Task: estimate the r²SCAN+D3(BJ) result for a neutral In-on-Se antisite (site 3 of 4) in InGa₃Te₂Se₂ (P3m1) (48-atom supercell).
Answer: calculated widest gap near the Fermi level 0.418 eV and calculated gap between filled and empty levels 0.000 eV

Task: estimate the GGA-PBEsol result for Cd substituting for Mg (site 2 of 6) in Mg4YCu (Cmmm) (1 in 32).
Answer: substitution energy -0.30 eV

Task: estimate the r²SCAN result for the (110) surface of Pd₈AgGa₂ (C2/m) (3.8 Å thick layer).
Answer: density of states within about 0.2 eV of the Fermi level 0.526 states/eV per atom

Task: estimate the LDA result for Cd₅Sn₃S₈ (Pmm2) (remark: doubtful: it includes the strain energy of another functional's geometry).
Answer: formation energy -0.55 eV per atom

Task: estimate the GGA-PBEsol result for Pb₆SeTe₅ (Pmmm).
Answer: calculated widest gap near the Fermi level 0.339 eV and calculated gap between filled and empty levels 0.339 eV

Q: What does r²SCAN give for HfTi₃Cr₂Si₄ (Amm2)?
A: The formation energy is -0.59 eV per atom.

Task: estimate the MS0 result for Li substituting for Na in NaGaO2 (I-42d) (1 in 8) (remark: doubtful: it includes the strain energy of another functional's geometry).
Answer: substitution energy -0.21 eV

Q: What does HSE06 give for neutral B at an interstitial site in Sc₂Pd₂Ag (P4/mbm) (30-atom supercell)?
A: The density of states within about 0.4 eV of the Fermi level is 0.465 states/eV per atom.